Simulation summary

Calculations on Hf4Ru7Si6 (space group Im-3m) with WC yield a density of states within about 0.4 eV of the Fermi level of 0.646 states/eV per atom.
Calculations on a neutral N interstitial in HfTa5W6 (space group C2/m) (24-atom cell) with HSEsol yield a density of states within about 0.4 eV of the Fermi level of 0.587 states/eV per atom.
With DFT (PBEsol), we obtain for a neutral Ca vacancy defect (20-fold site) in Ca3PtZn8 (space group R-3m) (48 atoms/cell) a density of states within about 0.4 eV of the Fermi level of 0.442 states/eV per atom.
Calculations on Hg substituting for Ag in Fr2AgF6 (space group Fm-3m) (1 in 4) with DFT (PBEsol) (remark: doubtful: a missing or small moment may come from starting with too little spin, or none) yield a density of states within about 0.4 eV of the Fermi level of 0.606 states/eV per atom.
Calculations on CuSnS3 (space group P21/m) with rMS-RPBEl yield a density of states within about 0.4 eV of the Fermi level of 0.306 states/eV per atom.
With r2SCAN+SOC, we obtain for Cd substituting for Pd in L12 TiPd3 (space group Pm-3m) (1 in 24) a density of states within about 0.4 eV of the Fermi level of 1.091 states/eV per atom.
With r2SCAN meta-GGA, we obtain for a neutral Mo-on-Cr antisite in Mo3Cr (space group Pm-3n) (32 atoms/cell) a density of states within about 0.4 eV of the Fermi level of 0.665 states/eV per atom.
Calculations on a neutral Se vacancy defect in Bi3Se3O (space group P63/m) (28 atoms/cell) with DFT-LDA yield a density of states within about 0.4 eV of the Fermi level of 0.282 states/eV per atom.
Calculations on a neutral As-on-Pd antisite (site 2 of 3) in La2Pd4As3P (space group P-4m2) (40 atoms/cell) with optB88-vdW yield a density of states within about 0.4 eV of the Fermi level of 0.349 states/eV per atom.
With DFT (PBEsol), we obtain for a neutral N vacancy defect (site 2 of 2) in Ti5FeN6 (space group C2/m) (36 atoms/cell) (remark: not the ground state) a density of states within about 0.4 eV of the Fermi level of 0.451 states/eV per atom, a spin polarisation near the Fermi level of -4.82 %, a net spin moment of the cell of 10.28 μB and a largest spin moment on one atom of 2.962 μB.
Calculations on Ni5Si2 (space group Cccm) with HSE03 yield a density of states within about 0.4 eV of the Fermi level of 0.360 states/eV per atom.
Calculations on Sc substituting for Hf in Hf2Ge (space group I4/mcm) (1 in 16) with r2SCAN meta-GGA yield a density of states within about 0.4 eV of the Fermi level of 0.454 states/eV per atom.